Simulation summary

| crystal | case | theory | remark | result |
|---|---|---|---|---|
| substrate-free Hf0.5Zr0.5O2 film with a thickness of 6 cation layers, cut parallel to the (001) plane of the polar Pca21 crystal | polar axis c, Hf and Zr in alternate planes, 1×2 cell, with 2 × (OH⁻ added on the positive face and H⁺ added on the negative face), doped with 1 Y for Hf and 1 interstitial H per 53 Å² cell, dopants in the middle layers | r²SCAN+rVV10 | not checked against measurements | mean doping-induced bond-vector change in cation layer 1 from the positive polar face 0.14 angstrom; mean doping-induced bond-vector change in cation layer 2 from the positive polar face 0.15 angstrom; mean doping-induced bond-vector change in cation layer 3 from the positive polar face 0.13 angstrom; mean doping-induced bond-vector change in cation layer 4 from the positive polar face 0.06 angstrom; mean doping-induced bond-vector change in cation layer 5 from the positive polar face 0.02 angstrom; mean doping-induced bond-vector change in cation layer 6 from the positive polar face 0.01 angstrom |
| a free-standing (001) film of 6 cation layers cut from monoclinic (P21/c) ZrO2 | 2×1 cell, bare, doped with 1 Ce for Zr per 54 Å² cell, dopants in the second cation layer | r²SCAN+rVV10 | not checked against measurements | average change in bond vectors upon doping, cation layer 1 counted from the surface near the dopants 0.09 angstrom; average change in bond vectors upon doping, cation layer 2 counted from the surface near the dopants 0.13 angstrom; average change in bond vectors upon doping, cation layer 3 counted from the surface near the dopants 0.08 angstrom; average change in bond vectors upon doping, cation layer 4 counted from the surface near the dopants 0.04 angstrom; average change in bond vectors upon doping, cation layer 5 counted from the surface near the dopants 0.02 angstrom; average change in bond vectors upon doping, cation layer 6 counted from the surface near the dopants 0.02 angstrom |
| substrate-free alpha-Al2O3 film (R-3c corundum) with (0001) orientation and 7 layers of cations | orientation referred to a 4.8 × 4.8 × 13.0 Å cell, 2×2 in-plane repeat, clean slab, 2 Mg replacing Al and 1 O vacancy per 78 Å² lateral cell, dopants at the surface cation layer | r²SCAN+rVV10 | not checked against measurements | average change in bond vectors upon doping, cation layer 1 counted from the surface near the dopants 0.31 angstrom; average change in bond vectors upon doping, cation layer 2 counted from the surface near the dopants 0.12 angstrom; average change in bond vectors upon doping, cation layer 3 counted from the surface near the dopants 0.03 angstrom; average change in bond vectors upon doping, cation layer 4 counted from the surface near the dopants 0.01 angstrom; average change in bond vectors upon doping, cation layer 5 counted from the surface near the dopants 0.00 angstrom; average change in bond vectors upon doping, cation layer 6 counted from the surface near the dopants 0.00 angstrom |